Relaxed structures from a DFT study of H2 adsorbed on bare In0.5Ga0.5As(110)

They can include metastable forms and reference structures, such as a clean host or a free molecule. Learned potentials proposed many of the starting structures, and made any amorphous part.

A slab (As30Ga15H2In15), relaxed in r2SCAN+rVV10 with the first 24 atoms held:
62
Lattice="10.1604 0 0 -0.0606 14.3474 0 0 0 26" pbc="T T F"
As 9.29 2.441 5
As 2.495 7.223 5.001
As 5.863 12.005 5.002
As 2.868 0.101 5.187
As 6.235 4.884 5.186
As 9.6 9.665 5.185
In 0.324 0.246 5.726
In 3.692 5.027 5.726
In 7.057 9.808 5.729
Ga 7.025 2.679 5.833
Ga 0.23 7.46 5.834
Ga 3.598 12.243 5.835
As 5.894 1.146 7.337
In 0.028 3.471 7.277
As 9.26 5.927 7.338
In 3.393 8.253 7.279
As 2.467 10.711 7.339
In 6.761 13.036 7.279
Ga 3.418 1.101 7.382
Ga 6.785 5.884 7.382
Ga -0.008 10.668 7.379
As 2.648 3.445 7.492
As 6.013 8.226 7.495
As 9.381 13.01 7.493
As 5.926 4.767 9.437
As 9.294 9.551 9.436
As 2.5 14.334 9.438
In 6.848 2.309 9.484
As 9.472 2.273 9.534
Ga 3.441 4.688 9.486
In 0.052 7.093 9.484
As 2.677 7.054 9.535
Ga 6.809 9.472 9.486
As 6.044 11.837 9.535
In 3.419 11.876 9.486
Ga 0.014 14.255 9.485
As 2.536 3.521 11.479
As 5.904 8.305 11.479
As 9.27 13.088 11.475
As 6.072 1.02 11.631
Ga 0.07 3.457 11.592
As 9.439 5.801 11.63
Ga 3.439 8.239 11.59
As 2.644 10.583 11.631
Ga 6.806 13.024 11.588
In 3.446 1.065 11.695
In 6.813 5.849 11.692
In 0.018 10.632 11.692
Ga 7.13 2.602 13.137
Ga 0.336 7.384 13.135
Ga 3.697 12.168 13.136
In 3.671 5.042 13.243
In 7.04 9.824 13.245
In 0.295 0.251 13.254
As 9.472 2.604 13.784
As 2.679 7.386 13.784
As 6.041 12.168 13.781
As 6.141 4.654 13.967
As 9.51 9.436 13.968
As 2.712 14.219 13.968
H 8.855 13.129 15.243
H 9.546 13.092 15.529

A slab (As30Ga15H2In15), relaxed in r2SCAN+rVV10 with the first 24 atoms held:
62
Lattice="10.1604 0 0 -0.0606 14.3474 0 0 0 26" pbc="T T F"
As 9.29 2.441 5
As 2.495 7.223 5.001
As 5.863 12.005 5.002
As 2.868 0.101 5.187
As 6.235 4.884 5.186
As 9.6 9.665 5.185
In 0.324 0.246 5.726
In 3.692 5.027 5.726
In 7.057 9.808 5.729
Ga 7.025 2.679 5.833
Ga 0.23 7.46 5.834
Ga 3.598 12.243 5.835
As 5.894 1.146 7.337
In 0.028 3.471 7.277
As 9.26 5.927 7.338
In 3.393 8.253 7.279
As 2.467 10.711 7.339
In 6.761 13.036 7.279
Ga 3.418 1.101 7.382
Ga 6.785 5.884 7.382
Ga -0.008 10.668 7.379
As 2.648 3.445 7.492
As 6.013 8.226 7.495
As 9.381 13.01 7.493
As 5.926 4.767 9.437
As 9.294 9.551 9.436
As 2.5 14.334 9.438
In 6.848 2.309 9.484
As 9.473 2.273 9.534
Ga 3.441 4.689 9.486
In 0.052 7.093 9.484
As 2.678 7.054 9.535
Ga 6.809 9.473 9.486
As 6.044 11.837 9.535
In 3.419 11.876 9.486
Ga 0.014 14.255 9.485
As 2.536 3.521 11.479
As 5.904 8.306 11.479
As 9.271 13.088 11.475
As 6.072 1.02 11.631
Ga 0.07 3.457 11.592
As 9.439 5.802 11.63
Ga 3.439 8.239 11.59
As 2.644 10.584 11.631
Ga 6.806 13.024 11.588
In 3.447 1.065 11.695
In 6.813 5.849 11.692
In 0.018 10.632 11.692
Ga 7.13 2.603 13.137
Ga 0.335 7.384 13.135
Ga 3.697 12.169 13.136
In 3.671 5.042 13.243
In 7.04 9.824 13.245
In 0.295 0.252 13.254
As 9.472 2.604 13.784
As 2.679 7.386 13.784
As 6.041 12.168 13.781
As 6.141 4.655 13.967
As 9.51 9.436 13.968
As 2.712 14.22 13.968
H 8.843 13.144 15.246
H 9.534 13.093 15.529
